N-doped Cu Σ5 (210)[001] symmetric tilt grain boundary (fcc), 1 solute atom per 0.86 nm² | RPBE (remark: the same calculation in r2SCAN missed its lab check) | segregation energy from interstitial solution in bulk copper to the energetically most favourable site (negative if bound) -0.61 eV
a-HfO2 with a surface OH coverage of 6.7 per nm², reaction O-H* + HfCp(NMe2)3 → O-Hf(C5H5)(NMe2)2* + HNMe2 (HfCp(NMe2)3 = (cyclopentadienyl)tris(dimethylamido)hafnium) at a full inhibitor layer of butylphosphonic acid (bound by BuPO3H2 + OH* → PC4H10O3* + H2O; 3.3 per nm²), less one molecule per cell,, 1.19 nm² supercell, gas pressure 10 Pa | transition-state theory on r²SCAN+rVV10 (remark: not checked against measurements; from a constrained structure, not a true saddle; one patch of a glass that a learned potential made; with estimated vibrations) | log10 of the site-normalised net rate (s⁻¹) at 150 °C, parallel reactions not considered 4.1 | log10 of the site-normalised net rate (s⁻¹) at 250 °C, parallel reactions not considered 2.6 | log10 of the site-normalised net rate (s⁻¹) at 350 °C, parallel reactions not considered 1.0
Ru(0001) + 7.9 H/nm² (adsorbed on the bare surface), surface area of 0.76 nm² per cell | r²SCAN+rVV10 (remark: from a provisional projection) | mean ICOHP in the starting surface of the ruthenium–ruthenium back bonds that remain intact, surface Ru subsequently bonded to 1 added H -1.57 eV | final-state average ICOHP of the unbroken back bonds to Ru of surface Ru atoms having 1 added H neighbors -1.52 eV
a free-standing (001) film of 6 cation layers cut from monoclinic (P21/c) Hf0.5Zr0.5O2, Hf and Zr in alternate planes, with 1 × (O replaced by NH) on each face per 27 Å² cell | HSE06 on r²SCAN+rVV10 geometries (remark: not checked against measurements; sensitive to the arrangement of H; the k-mesh can miss a band edge) | IP (surface with the higher vacuum level) 6.08 eV | ionization energy of the surface with the lower vacuum level 5.96 eV | electron affinity E_ea of the termination with the higher vacuum energy 2.15 eV | electron affinity (EA) on the lower-vacuum-level side 2.02 eV | calculated bandgap energy (counting any surface states) 3.93 eV
amorphous SiCN:H with a hydrogen content of 21 at.% (simulation cell Si46N32C26H28), one Xe atom, transition state at the bottleneck of one simulation cell, in a ring of 6 Si, 3 C and 3 N atoms, centered 1 Å from the nearest atom of the unperturbed glass, shortest contact Xe–H 2.07 Å | r²SCAN+rVV10 (remark: the glass is a bond-switching model) | ω_harm of the guest (highest mode, fixed host) 210 cm-1 | guest harm. vib. freq. (2nd highest, glass fixed) 170 cm-1
dissociative ionization of gaseous W(CO)5(NH3) to W(CO)5⁺ + NH3 + 2e⁻ by electron impact | ωB97M-V//ωB97X-D3(BJ) (remark: not checked against measurements; far from the other functionals) | thermochemical onset at 0 K 9.29 eV
amorphous SiO2 with 4.1 OH per nm², reaction O-H* + RuCp2 → O-Ru(C5H5)* + CpH (RuCp2 = bis(cyclopentadienyl)ruthenium) at a full inhibitor layer of (dimethylamino)trimethylsilane (bound by SiMe3(NMe2) + H* → SiC3H9* + C2H7N; 2.8 per nm²), 1.45 nm² cell, gas at 10 Pa | transition-state theory on r²SCAN+rVV10 (remark: not checked against measurements; one patch of a glass that a learned potential made; the slab has a lower form; with estimated vibrations) | Arrhenius E_a of the reaction from the adsorbed state at 250 °C 3.81 eV | log10 of the attempt frequency for reaction from the adsorbed state in s⁻¹ at 250 °C 11.6 | log10 k_fwd (k_fwd in s⁻¹, adsorbed reactant) at 250 °C -25.1 | log10 of the reverse rate constant in s⁻¹ at 250 °C 4.6 | log10 of the reaction probability at 250 °C -37.3
ZnInGaO4 in R3m, Fe on Ga's site, ordered model, neutral, 5 unpaired electrons, 1e20 defects/cm³ | r²SCAN + T-matrix and Boltzmann transport (remark: this method missed its lab check; leaves out scattering by the defect's spin or reorientation; the real, disordered material conducts heat much less well) | average mass-only phonon-defect scattering rate at 0.5 THz 0.00022 ns⁻¹ | average mass-only phonon-defect scattering rate at 1 THz 0.0035 ns⁻¹ | average mass-only phonon-defect scattering rate at 1.5 THz 0.018 ns⁻¹ | average mass-only phonon-defect scattering rate at 2 THz 0.055 ns⁻¹ | average mass-only phonon-defect scattering rate at 3 THz 0.11 ns⁻¹ | average mass-only phonon-defect scattering rate at 4 THz 0.56 ns⁻¹
gaseous CoCl2(NCMe)⁺, quintet, cation of: (acetonitrile)dichlorocobalt | ωB97X-D3(BJ) | ZPVE 1.361 eV
amorphous In-Ga-Zn-O (In:Ga:Zn = 5:1:6), H atom (of a hydroxyl; nearest O at 0.968 and 2.09 Å; its O has Zn at 2.03 Å (which has 6 O), In at 2.16 Å (5 O)) at interstitial H (charge -1; as a hydroxyl; nearest metals Zn at 2.5 Å, In at 2.6 Å, In at 2.6 Å, Ga at 2.7 Å and Zn at 2.9 Å) | HSE06 on r²SCAN geometries (remark: such values missed their lab check, which had only other elements; a learned potential made the glass; it may ionize in a larger cell; metals trap two of the electrons, and in HSE06 such forms are almost never as stable as charge +1) | ²H quadrupole coupling C_Q (eQV_zz/h) 0.289 MHz | electric field gradient asymmetry parameter 0.05
Mo((CH3)3CN)2(N(CH3)2)2 adsorbed on Mo(111) | RPBE//rev-vdW-DF2 (remark: the same calculation in rev-vdW-DF2 missed its lab check; some starts fell apart, so it may be short-lived) | adsorbate binding energy (negative = attractive) -0.34 eV | reaction energy to form it from solid molybdenum and gaseous CH4, NH3 and H2 12.64 eV
decomposition of adsorbed SiFI2 to adsorbed SiFI and adsorbed I on the silicon-terminated (10-11) face of hexagonal MoSi2 | rev-vdW-DF2 (remark: the surface itself rearranges) | TS Si···I distance (bond cleavage) 3.00 Å | ν_imag of the transition state (magnitude, slab frozen) 118 cm-1 | net atomic Bader charges summed over the adsorbate in the transition state -0.44 e | zero-point vibrational energy correction to the forward reaction barrier 0.00 eV
Si3N4 in the amorphous state, reaction Si-N + HF → Si-F + H-N of one molecule with one Si-N bond, one bond chosen as representative, 1.74 Å long, coordination 4 N at the attacked Si and 3 Si at the leaving N, angles to the bond at that N 93° and 145° | PBE0-D3(BJ) on r²SCAN+rVV10 geometries (remark: a learned potential made the glass; the molecule splits at another bond first; the attacked bond doesn't fully break) | calculated product-state energy gap of the cell at the Gamma point 5.31 eV
rutile SnO2 in P42/mnm, Al on Sn's site next to a vacancy of O, charge +2, spin 1/2, about Cs symmetry, nucleus: Sn with 6 O at 2.02 to 2.26 Å, 2.26 Å from the atom with the most spin | HSE06 (remark: the isotropic part lacks core polarization) | isotropic ¹¹⁹Sn hyperfine coupling constant A_iso 74.8 MHz | anisotropic ¹¹⁹Sn hyperfine coupling constant b (A∥ = a + 2b) 4.37 MHz
Br-terminated Si(100)-(2×1), one Br per dimer atom, etch step (*Si)2(*SiBr)SiBr + Br(g) → (*Si)2SiBr2 + *SiBr• (Br• breaking the Si-Si dimer bond), surface area of 1.18 nm² per cell | r²SCAN+rVV10 (remark: without the halogen atom's spin-orbit coupling) | ΔZPE of adsorption before reaction 0.01 eV
Al in Fm-3m, freestanding 0.46-nm-thick (111)-oriented thin film, 2 monolayers, 300 K, transport along [1-21] | PBEsol on rescaled r²SCAN geometries (remark: not checked against measurements) | G_ball/W (ΔE_F = -0.2 eV) 10.2 G₀/nm | G_ball/W (ΔE_F = -0.1 eV) 10.3 G₀/nm | G_ball/W (ΔE_F = +0.1 eV) 10.1 G₀/nm | G_ball/W (ΔE_F = +0.2 eV) 9.55 G₀/nm
wurtzite-type GaN with zinc substituted on 4.17% and germanium on 4.17% of the cation sites, relaxed lattice parameters and positions (zero stress), one Ga44Zn2Ge2N48 SQS, no configurational averaging | PBEsol (remark: not checked against measurements) | c-axis longitudinal speed of sound under open-circuit conditions 7.92 km/s
Pd2Mg in Pnma, r²SCAN meta-GGA geometry, axes labelled c, a, b from longest to shortest | r2SCAN | ballistic conductance per unit area across the (001) plane 0.433 ×10¹⁵ S/m² | ballistic conductance per unit area across the (100) plane 0.461 ×10¹⁵ S/m² | ballistic conductance per unit area across the (010) plane 0.287 ×10¹⁵ S/m² | ballistic conductance per unit area across the (110) plane 0.373 ×10¹⁵ S/m² | ballistic conductance per unit area across the (101) plane 0.464 ×10¹⁵ S/m² | ballistic conductance per unit area across the (011) plane 0.328 ×10¹⁵ S/m²
clean tungsten (110) surface, reaction Hf(OtBu)4 → Hf(OtBu)3* + OtBu* (Hf(OtBu)4 = tetrakis(tert-butoxo)hafnium) at a full inhibitor layer of (dimethylamino)trimethylsilane (bound by SiMe3(NMe2) → SiC5H14N* + ½ H2; 2.0 per nm²), 1.48 nm² supercell, gas pressure 10 Pa | transition-state theory on optB88-vdW//r²SCAN+rVV10 (remark: not checked against measurements; from a constrained structure, not a true saddle; the inhibitors move aside, over an unknown barrier; with estimated vibrations) | log10 k_fwd (k_fwd in s⁻¹, adsorbed reactant) at 250 °C -27.0
CH3CH2CH2CH adsorbed on Ni(111) | RPBE//rev-vdW-DF2 (remark: the same calculation in rev-vdW-DF2 missed its lab check) | E_form using CH4 gas and H2 gas as references 3.82 eV
reaction Ti(CH3CH(CH3)O)2(NH)* → Ti(CH3CH(CH3)O)2N* + H* on N/Ti-terminated TiN(100) | rev-vdW-DF2 (remark: this method puts whole depositions too far uphill) | energy of reaction with all species adsorbed separately 0.73 eV
Ti2Rh6B in Fm-3m, r2SCAN structure | HSE06 | Fermi velocity averaged over the Fermi surface 5.61 ×10⁵ m/s
4H-SiC, substitutional Sb on the Si site, 4H phase, defect on the Si h site, charge state +1, without free-carrier scattering, orientationally averaged | r²SCAN + T-matrix and Boltzmann transport (remark: this method missed its lab check on dopants that give free carriers; the defect's scattering is probably a little low) | lattice thermal conductivity at 300 K for a defect concentration of 1 × 10¹⁷ cm⁻³ 425 W/m·K | κ_lat(300 K) at a defect concentration of 1×10¹⁸ cm⁻³ 398 W/m·K | lattice thermal conductivity (LTC) with 1 × 10^19 defects/cm^3 at T = 300 K 308 W/m·K | lattice thermal conductivity at 300 K for a defect concentration of 1 × 10²⁰ cm⁻³ 166 W/m·K
BAs in F-43m, anti-phase boundary on the (110) plane, with in-plane displacement from the ideal configuration, biaxial strain ε_∥ = +2%, fault repeat distance 30 Å | r2SCAN (remark: not checked against measurements) | calculated BGN 0.307 eV | valence-band offset relative to the perfect crystal (positive when the edge is higher) 0.016 eV | ΔE_c relative to the perfect crystal (positive = higher in energy) -0.291 eV
cleavage of the Ge–O bond by H2O2 (O–O bond retained) in water for the GeF3-OGe(OH)3 cluster model of GeO2, 3 added explicit waters, c(etchant) = 1 mol/L, along the associative path | ωB97M-V/C-PCM//B3LYP-D4 (remark: this method missed its lab check; the change with temperature is unreliable) | lg(k/s⁻¹) per bond from Eyring theory at 80 °C and c(etchant) = 1 mol/L 5.3
gas-phase reaction Cu(dmap)2 + H2O → Cu(OH)(dmap) + Hdmap, dmap: 1-dimethylamino-2-propoxo | transition-state theory on ωB97M(2)//PBE0-D3(BJ) (remark: not checked against measurements; the saddle lies below the separated products; the barrier from the reactants' complex may be much higher) | log10 of the rate per molecule in s⁻¹ at a co-reactant partial pressure of 100 Pa and 200 °C -0.6 | log10 of the rate per molecule in s⁻¹ at a co-reactant partial pressure of 100 Pa and 300 °C 0.9 | log10 of the rate per molecule in s⁻¹ at a co-reactant partial pressure of 100 Pa and 400 °C 1.1
amorphous In-Ga-Zn-O (In:Ga:Zn = 1:1:4), O atom (bonded to 1 In and 3 Zn; 3.44 Å from the defect) at interstitial H (charge +1; as a hydroxyl; nearest metals Ga at 2.5 Å, Zn at 2.5 Å, Zn at 2.5 Å, Zn at 2.6 Å and Zn at 2.9 Å) | LAK on r²SCAN geometries (remark: such values missed their lab check; a learned potential made the glass) | ¹⁷O quadrupolar coupling constant C_Q -1.84 MHz
one Ti atom on a perfect, vacancy-free 1H-WSe2 ML sheet (freestanding) | r²SCAN+rVV10 (remark: this method missed its lab check; the highest hop lies on one face, not in the crossing) | relative energy of the permeation transition state (reference: isolated atom) -0.80 eV | energy change on moving one Ti atom from the bulk to the transition state for crossing the sheet 4.08 eV
aqueous etch step in which water, assisted by H3PO4, cleaves the Si-Si bond of the Si cluster model SiH(SiH3)2-SiH3, 3 added explicit waters, c(etchant) = 1 mol/L, along the associative path | ωB97M-V/SMD//B3LYP-D4 (remark: this method missed its lab check; in ωB97M-V/SMD it lies below a neighboring minimum, so is no barrier from that side) | Gibbs energy change at 25 °C on going from the separated reactants to transition state 1 (Si-O formation accompanied by 2 H transfers) 141.2 kJ/mol
the aqueous conversion of [Cu(C7H6N2)(H2O)2]⁺ (distorted T-shaped, singlet, ligand bound by 1 ring N, protonated at ring N) to [Cu(C7H6N2)(H2O)3]⁺ (tetrahedral, singlet, ligand bound by 1 ring N, protonated at ring N), balanced by liquid water; ligand, in any protonation state: benzimidazole | PBE0-D3(BJ)/SMD//B3LYP-D4 with no outer waters (remark: not checked against measurements) | standard Gibbs free energy change at 25 °C 15.7 kJ/mol
reaction Co(Me-amd)2* → Co(CH3NC(CH3)NCH2)(Me-amd)* + H* on Co/Si-terminated CoSi(100), Me-amd: N,N'-dimethylacetamidinate | harmonic transition-state theory on RPBE//rev-vdW-DF2 (remark: the barrier may be too low, as DFT didn't follow the whole path) | log10 k_fwd (s⁻¹) at 200 °C 3.0 | log10 k_fwd (s⁻¹) at 300 °C 4.7 | log10 k_fwd (s⁻¹) at 400 °C 5.9 | log10 k_b (s⁻¹ per site, unit coverages) at 300 °C 8.8 | log10 of the reactive sticking probability at 300 °C 0.0
aqueous [MoOF4(H2O)], distorted octahedral, singlet | B3LYP-D4/C-PCM with no outer waters | O–H distance for the bond involving the most positive hydrogen atom 0.972 Å | ZPVE 95.6 kJ/mol | CN of Mo 6